Simulation summary

Compound	Case	Functional	Remark	Second-moment width √M2 of the full In, Ga and H ESR hyperfine envelope [mT]	Residual In, Ga and H hyperfine-induced ESR width without the dominant nucleus (SD of the full spectrum about its centre) [mT]	Spin participation ratio (as a fraction of a cell of about 170 atoms)
amorphous InGaZnO4	interstitial H (charge 0; as H on metal; nearest metals Zn at 1.7 Å, Zn at 1.8 Å, In at 2.4 Å, Zn at 2.5 Å and In at 3.2 Å)	r²SCAN	not checked against measurements; a learned potential made the glass; this form is never the stable one in HSE06	18.1	12.6	0.045